{"compound": "NiAs-type titanium(II) sulfide", "system": "Zr-for-Ti substitution (ZrTi), 1 in 18", "method": "r2SCAN", "density of states within about 0.4 eV of the Fermi level [states/eV per atom]": 0.609}
{"compound": "trigonal La3Pd2CuIn3", "space_group": "P31m", "method": "AM05", "density of states within about 0.4 eV of the Fermi level [states/eV per atom]": 0.616}
{"compound": "L12 Ni3Sn", "space_group": "Pm-3m", "system": "Ti-for-Sn substitution (TiSn), 25% Ti", "method": "optB86b-vdW", "density of states within about 0.4 eV of the Fermi level [states/eV per atom]": 0.739}
{"compound": "tetragonal NbRh3In2", "space_group": "P4/mmm", "method": "r2SCAN+rVV10", "density of states within about 0.4 eV of the Fermi level [states/eV per atom]": 0.531}
{"compound": "Mo3Ir", "space_group": "Pm-3n", "method": "r2SCAN", "density of states within about 0.4 eV of the Fermi level [states/eV per atom]": 1.050}
{"compound": "tetragonal bismuth oxytelluride", "space_group": "I4/mmm", "system": "Mg-for-Bi substitution (MgBi), 10% Mg", "method": "PBEsol", "density of states within about 0.4 eV of the Fermi level [states/eV per atom]": 0.160}
{"compound": "cubic NiZnAs", "space_group": "F-43m", "system": "neutral Ni antisite on the As site (NiAs), 24-atom cell", "method": "mBEEF", "density of states within about 0.4 eV of the Fermi level [states/eV per atom]": 0.500}
{"compound": "tetragonal VAgGa", "space_group": "P4/nmm", "system": "Cr-for-vanadium substitution (Cr_V), 1 in 8", "method": "r2SCAN+rVV10", "density of states within about 0.4 eV of the Fermi level [states/eV per atom]": 0.445}
{"compound": "tetragonal Ti2Ir6B", "space_group": "P4/mmm", "system": "neutral vacant Ir site (VIr) (13-fold site), 36-atom cell", "method": "GAM", "density of states within about 0.4 eV of the Fermi level [states/eV per atom]": 0.437}
{"compound": "NbAu2", "space_group": "P6/mmm", "system": "Sb substituting for Au, 1 in 18", "method": "HSE06", "density of states within about 0.4 eV of the Fermi level [states/eV per atom]": 0.439}
{"compound": "Nb4AgSnC2", "space_group": "P-6m2", "system": "neutral Sn interstitial, 32-atom cell", "method": "r2SCAN+D3(BJ)", "density of states within about 0.4 eV of the Fermi level [states/eV per atom]": 0.434}
{"compound": "orthorhombic ordered ScAs0.25Sb0.75", "space_group": "Cmmm", "system": "Sn-for-Sb substitution (SnSb) (site 2 of 2), 1 in 12", "method": "LDA", "density of states within about 0.4 eV of the Fermi level [states/eV per atom]": 0.252}
{"compound": "tetragonal Hf2Nb2CN3", "space_group": "P4/mmm", "method": "HSE03", "density of states within about 0.4 eV of the Fermi level [states/eV per atom]": 0.363}
{"compound": "Sc4As2PSe", "space_group": "P4/mmm", "method": "MS2", "density of states within about 0.4 eV of the Fermi level [states/eV per atom]": 0.235, "energy of mixing from Sc4As3Se and Sc4P3Se in the Pm-3m structure [meV/atom]": 6.563}
{"compound": "Hf3WO8", "space_group": "P2", "system": "neutral O vacancy (site 1 of 4), 24-atom cell", "method": "LDA", "density of states within about 0.4 eV of the Fermi level [states/eV per atom]": 0.403}
{"compound": "orthorhombic LaRh6In5", "space_group": "Cmmm", "system": "neutral vacant Rh site (VRh) (14-fold site), 36-atom cell", "method": "HISS", "density of states within about 0.4 eV of the Fermi level [states/eV per atom]": 0.278}